First-principles data

rhombohedral Cd1 Mg4 Se5 [R3m, rhombohedral]; hybrid DFT (HSE06); magnetic moment per atom 0.00 μB/atom
monoclinic Ag2 Hg1 Se3 Sn1 Te1 [Cm, monoclinic]; optB86b-vdW; magnetic moment per atom 0.00 μB/atom